HSEsol run on AlBN2 in P-6m2 finished: computed band-gap energy = 4.2 eV
DFT-r2SCAN run on Hf2CSi (100) in Pmn2_1, 6.4 Å film (remark: doubtful: it includes the strain energy of another functional's geometry) finished: surface formation energy = 2.0 J/m2